Cs₂Ir₅O₁₀ (#38)
functional: r2SCAN meta-GGA
mean surface energy of the equilibrium shape: 0.31 J/m²
share of the equilibrium shape on its main form of face: 72 %
flatness of the equilibrium shape: 5.89
elongation of the equilibrium shape: 1.03
sphericity of the equilibrium shape: 0.58
formation energy of a 5 nm particle: -0.873 eV per atom

Ba₃LaBC₂₅F₅ (#143)
functional: r2SCAN meta-GGA
mean surface energy of the equilibrium shape: 0.60 J/m²
share of the equilibrium shape on its main form of face: 62 %
flatness of the equilibrium shape: 7.98
elongation of the equilibrium shape: 1
formation energy of a 5 nm particle: -0.823 eV per atom